DFT results

With MACE-MPA-0 (machine-learned potential), we obtain for CaPdAl6 (P4/mmm, #123) a V/N of 19 Å³/atom.
Calculations on AsSeCl (P3m1, #156) (under 2 GPa pressure) with HSE06+D3 yield a lattice constant a of 3.654 Å, a length of lattice vector c of 5.855 Å, a ρ of 4.644 g/cc, an average nearest-neighbor distance of 2.596 Å, a shortest center-to-vertex distance in the Se coordination polyhedron of 2.553 Å and a longest Se–neighbour distance in the first coordination sphere of 2.553 Å.
With PBEsol, we obtain for γ-triphosphorus pentanitride (Imm2, #44) (-3% [100] uniaxial strain, lateral dimensions fixed) a strain energy of 23.59 meV/atom and a tension-positive uniaxial stress of -27.59 GPa.
With TM, we obtain for PdAgN2 (R-3m) a formation enthalpy of 1.0 eV per atom.